Calculated properties

InNbO4 (Cmcm) / r²SCAN / lowest optical phonon frequency at Γ (imaginary shown as negative): 110.8 cm^-1 / ⟨ε∞⟩: 3.632 / orientationally averaged refractive index in the long-wavelength limit: 1.906
orthorhombic Ag2 S1 Si1 Te2 (Cmc21) / GGA-PBEsol / electron band mass: 0.11 m_0
rhombohedral Nb1 Se6 Sn1 Zr1 (R3) / r²SCAN (remark: doubtful: it includes the strain energy of another functional's geometry) / enthalpy of formation: -0.9 eV atom⁻¹
monoclinic Nb1 Ni1 Pt1 (C2/c) / HSE / enthalpy of formation: -0.5 eV atom⁻¹
trigonal As2 B3 In1 N2 (P3m1) / GGA-PBEsol / density of electronic states g(E) within roughly 0.2 eV on either side of the Fermi level: 0.073 states/eV per atom
hexagonal Ir1 Pd1 (P-6m2) / GGA-PBEsol / θD from elastic constants: 310.7 K
tetragonal Al4 As3 Ga1 P2 (I-4m2), uniaxial strain ∥ [110]: +1.5%, transverse dimensions constant / PET-OMat-S (machine-learned potential) / E_strained − E_unstrained: 1.782 meV per atom / longitudinal stress in uniaxial tension (+) or compression (−): 1.666 GPa
orthorhombic As2 Nb5 P4 Ta1 (Imm2) / PET-OMAD-S (machine-learned potential) / GH: 89.08 GPa / Hill-averaged Young's modulus: 228.2 GPa / Poisson's ratio νH in the Hill approximation: 0.281 / longitudinal acoustic velocity (polycrystalline average): 6.083 km/s / isotropic aggregate VS: 3.358 km/s / θD from elastic constants: 441.2 K